DFT results

[r2SCAN+rVV10 with HSE06 band edges] Al4Sb3As in P-43m, Bi on As's site, an ordered alloy, with the pure elements as reservoirs (remark: not checked against measurements): formation energy with the Fermi level at midgap = 1.09 eV, defect charge state q (EF at midgap) = 0.00 e
[HSE06] HfZrO4 (hafnium zirconate) in No. 4, Rh_Hf defect, ordered alloy, elemental reference states for all atomic chemical potentials (remark: a hybrid suits this metal reservoir poorly; not checked against measurements): formation energy with the Fermi level at midgap = 8.90 eV, defect charge state q (EF at midgap) = -1 e, formation energy (charge +2, Fermi level at VBM) = 8.26 eV, formation energy (charge +1, Fermi level at VBM) = 8.72 eV, formation energy (charge 0, Fermi level at VBM) = 9.86 eV, formation energy (charge -1, Fermi level at VBM) = 11.77 eV
[HSE06] zinc-blende ZnS in F-43m, H on S's site, with the pure elements as reservoirs (remark: not checked against measurements): formation energy with the Fermi level at midgap = 3.16 eV, defect charge state q (EF at midgap) = 1 e, formation energy (charge +1, Fermi level at VBM) = 1.47 eV, formation energy (charge -1, Fermi level at VBM) = 6.58 eV
[HSE06] cristobalite-like germanium(IV) selenide in No. 122, Nb_Ge defect, atoms exchanged with reservoirs of the pure elements (remark: a hybrid suits this metal reservoir poorly; not checked against measurements): formation energy with the Fermi level at midgap = -0.55 eV, defect charge state q (EF at midgap) = 0.00 e, formation energy (charge +1, Fermi level at VBM) = -1.35 eV, formation energy (charge 0, Fermi level at VBM) = -0.55 eV, formation energy (charge -2, Fermi level at VBM) = 3.05 eV
[rev-vdW-DF2 with HSE06 band edges] FeSi-type ruthenium monosilicide, Mn_i defect, atoms exchanged with reservoirs of the pure elements (remark: an unsure finite-size correction; a lower state may be missing; not checked against measurements): formation energy with the Fermi level at midgap = 4.07 eV, defect charge state q (EF at midgap) = 1 e
[rev-vdW-DF2 with HSE06 band edges] wurtzite CdS in P63mc, interstitial Li, with the pure elements as reservoirs (remark: a lower state may be missing; not checked against measurements): formation energy with the Fermi level at midgap = -1.48 eV, defect charge state q (EF at midgap) = 1 e
[r2SCAN with HSE06 band edges] Ga7AlAs8 in No. 216, B_Ga defect, chemically ordered alloy, 4a site, 4 As neighbors, mean bond length 2.46 Å, elemental reservoirs (remark: not checked against measurements): formation energy with the Fermi level at midgap = 1.73 eV, defect charge state q (EF at midgap) = 0.00 e
[rev-vdW-DF2 with HSE06 band edges] AlGaSb2 in P-4m2, Bi at the Al position, ordered alloy, elemental reference states for all atomic chemical potentials (remark: not checked against measurements): formation energy with the Fermi level at midgap = 1.86 eV, defect charge state q (EF at midgap) = 1 e
[rev-vdW-DF2 with HSE06 band edges] InAlP2 in No. 115, Ni_Al defect, atoms exchanged with reservoirs of the pure elements (remark: not checked against measurements): formation energy with the Fermi level at midgap = 2.05 eV, defect charge state q (EF at midgap) = -1 e
[rev-vdW-DF2 with HSE06 band edges] cubic lanthanum sesquioxide, As_La defect, Wyckoff 8a site with 6 O neighbours, mean distance 2.45 Å, chemical potentials set to the elemental phases (remark: not checked against measurements): formation energy with the Fermi level at midgap = 6.38 eV, defect charge state q (EF at midgap) = 0.00 e
[rev-vdW-DF2 with HSE06 band edges] ferroelectric lithium metatantalate, Rh_Li defect, atoms exchanged with reservoirs of the pure elements (remark: not checked against measurements): formation energy with the Fermi level at midgap = 3.45 eV, defect charge state q (EF at midgap) = 2 e
[r2SCAN+rVV10 with HSE06 band edges] alpha-dibismuth triselenide, Y_Bi defect, atoms exchanged with reservoirs of the pure elements (remark: not checked against measurements): formation energy with the Fermi level at midgap = -4.22 eV, defect charge state q (EF at midgap) = 0.00 e
[rev-vdW-DF2 with HSE06 band edges] diamond-cubic germanium, Ti_Ge defect, atoms exchanged with reservoirs of the pure elements (remark: an unsure finite-size correction; not checked against measurements): formation energy with the Fermi level at midgap = 1.55 eV
[rev-vdW-DF2 with HSE06 band edges] cubic gallium monophosphide, I_P defect, atoms exchanged with reservoirs of the pure elements (remark: not converged with the cell's size; not checked against measurements): formation energy with the Fermi level at midgap = 2.56 eV, defect charge state q (EF at midgap) = 2 e
[rev-vdW-DF2 with HSE06 band edges] zinc-blende InSb in F-43m, Be on In's site, with the pure elements as reservoirs (remark: an unsure finite-size correction; not checked against measurements): formation energy with the Fermi level at midgap = 0.54 eV, defect charge state q (EF at midgap) = -1 e
[rev-vdW-DF2 with HSE06 band edges] MgZnSe2 in No. 115, Cr_Mg defect, ordered alloy, elemental reference states for all atomic chemical potentials (remark: not checked against measurements): formation energy with the Fermi level at midgap = 2.73 eV, defect charge state q (EF at midgap) = 0.00 e